- initially clean asymmetric-dimer Si(100)-p(2×2) with HCl added to a coverage of 3.4 × 10¹⁴ cm⁻², recoil ejection of SiCl from the surface, kick along the outward normal to the group SiCl as a whole, which has 3 Si-Si bonds to the surface and whose Si lies 1.95 Å below the highest atom, 1.18 nm² cell at 0 K, one trajectory after a recoil of 10.13 eV: r2SCAN molecular dynamics vertical displacement of SiCl at 111.53 fs 3.51 Å, vertical displacement of SiCl at 142.33 fs 4.02 Å